DFT results

- AgZn2Al6 [C2/c]: r2SCAN field gradient Vzz (Ag) 3.81 ×10²¹ V/m², field gradient's asymmetry (Ag) 0.45, field gradient Vzz (Zn) 1.53 ×10²¹ V/m², field gradient's asymmetry (Zn) 0.37, quadrupole coupling size (Zn) 4.52 MHz, highest NQR line (Zn) 1.32 MHz
- Hf6RuBi2 [P-62m]: r2SCAN interband ε2 (3 eV) 14, interband ε2 (5 eV) 12